(110) tetragonal AlInN<sub>2</sub> surface (P4/mmm, tetragonal), 6.6-Å-thick slab; HSE06@PBE; EA 3.13 eV
(0001) 4H-Ge surface, 6.7 Å film with H-terminated surfaces; GGA-PBEsol; EA 3.82 eV
orthorhombic V<sub>2</sub>TaNbO<sub>8</sub> (Imm2, orthorhombic); GGA-PBEsol; mass per unit volume 6.442 g/cm3; mean distance to the closest neighbouring atom 1.964 Å; unit-cell edge length a 6.624 Å; b-axis lattice constant 6.629 Å; cell parameter along the c axis 5.914 Å; average distance between Nb and its 6 nearest neighbours 1.997 Å
(111) L12 Pd<sub>3</sub>Fe surface, 11.2-Å-thick slab; LDA (VWN); density of states N(E) averaged over approximately E<sub>F</sub> ± 0.2 eV 1.029 states/eV per atom; electron spin polarization in an energy window around E<sub>F</sub> -49.50 %; largest atomic spin magnetic moment 3.280 μ_B
monoclinic GaTaTe<sub>4</sub> (P2/m, monoclinic), free-standing 2D crystal, 1 monolayer; PBE+D3(BJ); formation energy per atom -0.05 eV/atom
(0001) dhcp Al surface (P6<sub>3</sub>/mmc, hexagonal), 11.8-Å-thick slab; r²SCAN; density of states N(E) averaged over approximately E<sub>F</sub> ± 0.2 eV 0.450 states/eV per atom
(010) orthorhombic IrPtSi<sub>2</sub> surface (Pmc2<sub>1</sub>, orthorhombic), 12.0-Å-thick slab; GGA-PBEsol; E<sub>surf</sub> 2.41 J/m²
(100) orthorhombic NbMo surface (Cmmm, orthorhombic), 9.6-Å-thick slab; GGA-PBEsol; calculated energy gap 0.00 eV